Within r2SCAN+rVV10, a W atom (in Cl3OW; bonded to O and 3 Cl, and to Si of the surface) of reacted WOCl4 (split into Cl3OW (on Ni and Si) and Cl (on Si)) on clean (010)-oriented NiSi surface (Pnma convention, b shorter than a and c) (coverage 0.89 per nm²) (remark: the thin slab distorts; the surface is metastable, as it has a lower form; other products may be lower) is found to have a bond distance R(W–O) of 1.87 Å, a minimum bond distance r_min(W–Cl) of 2.25 Å, a maximum W–Cl bond length of 2.42 Å, a W–Si(surf) bond length of 2.43 Å and a vertical distance above the highest heavy atom of the adsorbate-free surface of 2.0 Å.